{"compound": "wurtzite ZnO", "space_group": "P63mc", "system": "Pd substituting for Zn (PdZn), charge 0, spin 1, about Cs symmetry, nucleus: Zn with 4 O at 1.96 to 1.98 Å, 3.16 Å from the atom with the most spin, mean of 2 alike", "method": "PBEsol on HSE06 geometries", "quadrupole coupling constant of ⁶⁷Zn [MHz]": -4.02, "spin density integrated over the atom's Voronoi cell [electrons]": 0.012}